{"formula": "CoNi2Zn", "sg": "P4/mmm, tetragonal", "xc": "GGA-PBEsol", "K0 [GPa]": 195}
{"formula": "RuIrCo", "sg": "P3m1, trigonal", "xc": "PET-OMat-S (machine-learned potential)", "K0 [GPa]": 244}
{"formula": "LiAgHgSnS3Te", "sg": "Cc, monoclinic", "xc": "PET-OMat-S (machine-learned potential)", "K0 [GPa]": 30}
{"formula": "MgCdHg2Se4", "sg": "P3m1, trigonal", "case": "P3m1 order with 30% unlike pairs", "xc": "PET-OMat-S (machine-learned potential)", "K0 [GPa]": 43}
{"formula": "TaRhNi4", "sg": "F-43m, cubic", "xc": "PET-OMat-S (machine-learned potential)", "K0 [GPa]": 236}
{"formula": "MgZnAsH", "sg": "R-3m, rhombohedral", "xc": "MACE-MPA-0 (machine-learned potential)", "K0 [GPa]": 56}
{"formula": "In3Ga2P4As", "sg": "I-4m2, tetragonal", "xc": "PET-OMAD-S+D3(BJ) (machine-learned potential)", "K0 [GPa]": 73}
{"formula": "W2TiSiC4", "sg": "P3m1", "xc": "GGA-PBEsol", "K0 [GPa]": 219}
{"formula": "MgInFeCl6", "sg": "P312, trigonal", "xc": "MACE-MPA-0 (machine-learned potential)", "K0 [GPa]": 8}
{"formula": "Lu3CP", "sg": "Cmcm, orthorhombic", "xc": "GGA-PBEsol", "K0 [GPa]": 103}
{"formula": "TiC", "sg": "P63/mmc, hexagonal", "xc": "PET-MAD-S 1.6 (machine-learned potential)", "K0 [GPa]": 230, "lab value": "TiC (cubic, Fm-3m): bulk modulus = 242 GPa (polycrystal, 293 K)"}
{"formula": "Ba2Mg2As2O", "sg": "I4/mmm, tetragonal", "xc": "MACE-MPA-0 (machine-learned potential)", "K0 [GPa]": 34}
{"formula": "V3FeCo4", "sg": "I4/mmm, tetragonal", "xc": "MACE-MPA-0 (machine-learned potential)", "K0 [GPa]": 171}
{"formula": "HfZrAg", "sg": "I4mm, tetragonal", "xc": "MACE-MPA-0 (machine-learned potential)", "K0 [GPa]": 106}
{"formula": "BiSbSe3", "sg": "C2/m, monoclinic", "xc": "DFT-LDA", "K0 [GPa]": 44}
{"formula": "C44H34N2Se6", "sg": "P-1, triclinic", "xc": "rVV10", "K0 [GPa]": 13}
{"formula": "Hg6S3SeTe2", "sg": "Cm", "xc": "Stillinger-Weber (force field)", "K0 [GPa]": 54}
{"formula": "AuCu2Ag", "sg": "P4/mmm, tetragonal", "xc": "DFT-LDA", "K0 [GPa]": 174}
{"formula": "Pb3H4Br2", "sg": "P-3m1, trigonal", "xc": "GGA-PBEsol", "K0 [GPa]": 13}
{"formula": "NbCrMo2C2N2", "sg": "P-3m1", "xc": "MACE-MPA-0 (machine-learned potential)", "K0 [GPa]": 381}
{"formula": "MnNi2Bi", "sg": "P4/mmm", "xc": "PET-OMat-S (machine-learned potential)", "K0 [GPa]": 70}
{"formula": "Ru3Ga2B2", "sg": "Cmmm, orthorhombic", "xc": "GGA-PBEsol", "K0 [GPa]": 246}
{"formula": "Co2SiGe", "sg": "P21", "xc": "r2SCAN meta-GGA", "K0 [GPa]": 208}
{"formula": "Y2Sn3Si2", "sg": "C2/m", "xc": "GGA-PBEsol", "K0 [GPa]": 68}